ScGaO3 in C2/m by TASK => calculated energy difference ΔE_g between the smallest direct and fundamental band gaps in TASK 0.00 eV
orthorhombic SrSnO3 in Pnma by TASK => calculated energy difference ΔE_g between the smallest direct and fundamental band gaps in TASK 0.04 eV
InAlO3 in P63/mmc by TASK => calculated energy difference ΔE_g between the smallest direct and fundamental band gaps in TASK 0.29 eV
Ti(SeO3)2 in P21/c by TASK => calculated energy difference ΔE_g between the smallest direct and fundamental band gaps in TASK 0.01 eV
GaOF in P41212 by TASK => calculated energy difference ΔE_g between the smallest direct and fundamental band gaps in TASK 0.00 eV
Al4SiC4 in Pnma by TASK => calculated energy difference ΔE_g between the smallest direct and fundamental band gaps in TASK 0.04 eV
Mg2ZnTe3 in Cc by TASK => calculated energy difference ΔE_g between the smallest direct and fundamental band gaps in TASK 0.00 eV
Sr3MgNb2O9 in P-3m1 by TASK => calculated energy difference ΔE_g between the smallest direct and fundamental band gaps in TASK 0.23 eV
K2ZnO2 in Ibam by TASK => calculated energy difference ΔE_g between the smallest direct and fundamental band gaps in TASK 0.00 eV
BaCa2P2 in P-3m1 by TASK => calculated energy difference ΔE_g between the smallest direct and fundamental band gaps in TASK 0.01 eV
GaAl2N3 in Cmc21 by TASK => calculated energy difference ΔE_g between the smallest direct and fundamental band gaps in TASK 0.00 eV
Ca2UO5 (dicalcium uranate) in P21/c by TASK => calculated energy difference ΔE_g between the smallest direct and fundamental band gaps in TASK 0.03 eV
Na2HgSiO4 in I-42m by TASK => calculated energy difference ΔE_g between the smallest direct and fundamental band gaps in TASK 0.91 eV
ordered MgTe0.5Se0.5 in R3m by TASK => calculated energy difference ΔE_g between the smallest direct and fundamental band gaps in TASK 0.00 eV
AgInSiSe4 in I-4 by TASK => calculated energy difference ΔE_g between the smallest direct and fundamental band gaps in TASK 0.07 eV
CuIn3Sb2Te2 in P-4m2 by TASK => calculated energy difference ΔE_g between the smallest direct and fundamental band gaps in TASK 0.00 eV
AgZnGaTe3 in Cm by TASK => calculated energy difference ΔE_g between the smallest direct and fundamental band gaps in TASK 0.00 eV
Sr3ZnTa2O9 (strontium zinc tantalate) in P-3m1 by TASK => calculated energy difference ΔE_g between the smallest direct and fundamental band gaps in TASK 0.30 eV
Cu2CdSiTe4 in Pmn21 by TASK => calculated energy difference ΔE_g between the smallest direct and fundamental band gaps in TASK 0.00 eV
Ca5Mo2N7 in P-1 by TASK => calculated energy difference ΔE_g between the smallest direct and fundamental band gaps in TASK 0.01 eV
Cd4BeTe5 in I-4 by TASK => calculated energy difference ΔE_g between the smallest direct and fundamental band gaps in TASK 0.00 eV
Cu3PS4 in Pmn21 by TASK => calculated energy difference ΔE_g between the smallest direct and fundamental band gaps in TASK 0.15 eV
Sc2TiO5 in Cmc21 by TASK => calculated energy difference ΔE_g between the smallest direct and fundamental band gaps in TASK 0.03 eV
AgIn2AsS2 in I-4m2 by TASK => calculated energy difference ΔE_g between the smallest direct and fundamental band gaps in TASK 0.00 eV
SrMgGe in Pnma by TASK => calculated energy difference ΔE_g between the smallest direct and fundamental band gaps in TASK 0.00 eV
GaTiTaO6 in P42nm by TASK => calculated energy difference ΔE_g between the smallest direct and fundamental band gaps in TASK 0.00 eV
Ag2B2TeS3 in C2 by TASK => calculated energy difference ΔE_g between the smallest direct and fundamental band gaps in TASK 0.39 eV
CuInTeS in I212121 by TASK => calculated energy difference ΔE_g between the smallest direct and fundamental band gaps in TASK 0.00 eV
BaCaGe in Pnma by TASK => calculated energy difference ΔE_g between the smallest direct and fundamental band gaps in TASK 0.00 eV
beta-Al2TiO5 in Cmcm by TASK => calculated energy difference ΔE_g between the smallest direct and fundamental band gaps in TASK 0.23 eV
ZnInAsTe in R3m by TASK => calculated energy difference ΔE_g between the smallest direct and fundamental band gaps in TASK 0.00 eV
Ba2ZrS4 in I4/mmm by TASK => calculated energy difference ΔE_g between the smallest direct and fundamental band gaps in TASK 0.12 eV